- gaseous CrH2, name: chromium dihydride: binary-encounter-Bethe (BEB) theory on Hartree-Fock orbitals with an ωB97M-V threshold (remark: not checked against measurements; its ionization threshold is unsure; Hartree-Fock's electronic state may differ from DFT's) electron-impact total ionization cross section (TICS) at 10 eV 0.270 Å², electron-impact total ionization cross section (TICS) at 12 eV 0.865 Å², electron-impact total ionization cross section (TICS) at 15 eV 1.83 Å², electron-impact total ionization cross section (TICS) at 20 eV 3.14 Å², electron-impact total ionization cross section (TICS) at 30 eV 4.51 Å², electron-impact total ionization cross section (TICS) at 50 eV 5.28 Å²
- cubic SrTiO3 [Pm-3m], Ru on Ti's site: DFT-HSE06 nearest-neighbour Ru–O distance, charge state +4 1.83 Å, off-center displacement of Ru (charge state +4) 0.00 Å, nearest-neighbour Ru–O distance, charge state +3 1.82 Å, off-center displacement of Ru (charge state +3) 0.00 Å, nearest-neighbour Ru–O distance, charge state +2 1.87 Å, off-center displacement of Ru (charge state +2) 0.00 Å
- baddeleyite-type HfO₂, nearest-neighbor C(O)–C(O) pair, charge +2, on the O site with 3 Hf at 2.04 to 2.14 Å, atom: C with 1 C at 1.25 Å and 3 Hf at 2.34 to 2.76 Å, part of the defect: r2SCAN ΔSCF (remark: such values missed their lab check) ΔE_B(C 1s) relative to C_i (q = +4) -7.77 eV, C 1s initial-state CLS vs. C_i (q = +4) -6.84 eV, final-state screening term in ΔE_B(C 1s) relative to C_i(q = +4) -0.93 eV
- removal of one bromine atom from an isolated SiHBr₃ molecule to leave SiHBr₂: B2GP-PLYP-D3(BJ)//ωB97X-D3(BJ) (remark: not checked against measurements) bond dissociation energy at 0 K 3.83 eV
- aqueous conversion of [Al(C4H5O6)(H2O)4]²⁺ (octahedral, singlet, ligand bound by 1 alcohol OH and 1 carboxyl O, protonated at alcohol O, carboxyl O and coordinated alcohol O) to [Al(C4H5O6)(H2O)5]²⁺ (octahedral, singlet, ligand bound by 1 carboxyl O, protonated at alcohol O ×2 and carboxyl O), balanced by liquid water; ligand, in any protonation state: L-tartrate: r2SCAN-D4/SMD//B3LYP-D4 with no outer waters (remark: not checked against measurements) standard Gibbs energy change at 25 °C -6.1 kJ/mol
- the reaction AlH(CH3)2* → AlH(CH3)* + CH3* on Al-terminated Al3Ti(110): rev-vdW-DF2 (remark: this method puts whole depositions too far uphill) Δ_rE for separately adsorbed species 0.04 eV
- the gas-phase dissociative ionization e⁻ + MeOCH2CH2OMe → CH3OCH2CH2O + CH3⁺ + 2 e⁻, parent molecule: 1,2-dimethoxyethane: B2GP-PLYP-D3(BJ)//ωB97X-D3(BJ) (remark: this method's mean absolute error is over its lab check's limit) thermodynamic threshold energy at 0 K 13.19 eV
- Au₂Be [I4/mmm, No. 139], at the r2SCAN equilibrium geometry: r2SCAN + Boltzmann transport with a constant mean free path (remark: not checked against measurements) transverse ordinary magnetoresistance Δρ/ρ_0 (three-axis mean, B × mean free path = 100 T·nm) 1.3 %, transverse ordinary magnetoresistance Δρ/ρ_0 (three-axis mean, B × mean free path = 1000 T·nm) 29 %, longitudinal Lorentz-force magnetoresistance Δρ/ρ_0 (three-axis mean, B × mean free path = 100 T nm) 0.50 %, longitudinal Lorentz-force magnetoresistance Δρ/ρ_0 (three-axis mean, B × mean free path = 1000 T nm) 8.4 %
- sinoite (Si₂N₂O), nearest-neighbor F(O)–V(N) pair, charge +1, spin 1/2, about C1 symmetry, nucleus: O with 2 Si at 1.60 to 1.64 Å, 3.82 Å from the atom with the most spin: DD-PBE0 on HSE06 geometries (remark: this charge is never the stable one) ¹⁷O isotropic hyperfine coupling constant -51.7 MHz, ¹⁷O axial hyperfine parameter b with A∥ = a + 2b -5.53 MHz, C_Q(¹⁷O) -5.18 MHz, spin density integrated over the atom's Voronoi cell 0.038 electrons
- gas-phase ion-pair formation e⁻ + Si(NMe2)3(OEt) → Si(NMe2)2(OEt)⁺ + NMe2⁻ + e⁻: r2SCAN-D4//ωB97X-D3(BJ) (remark: not checked against measurements) thermodynamic threshold energy at 0 K 8.82 eV
- TaSi₂ [P6₂22, No. 180], solute Ni atoms, chemical potentials bounded by the elemental phases or spontaneous vacancy formation, competing compounds not considered: DFT-r2SCAN (remark: this method missed its lab check; this route is in doubt) equilibrium activation energy for diffusion by the Ta vacancy mechanism, relative to its most stable site (Ta-rich limit) 11.22 eV, Q (V_Ta mechanism, equilibrium, Si-rich, from the most stable site) 7.77 eV
- aqueous ligand substitution [SiF₂(OH)₃]⁻ + HF → [SiF₃(OH)₂]⁻ + H₂O: DLPNO-CCSD(T)/CBS//B3LYP-D4 plus ωB97M-V/SMD solvation with no outer waters (remark: not checked against measurements, and ωB97M-V/SMD's mean absolute error on binding constants is 8.1 log units) decimal logarithm of the equilibrium constant K at 25 °C 8.0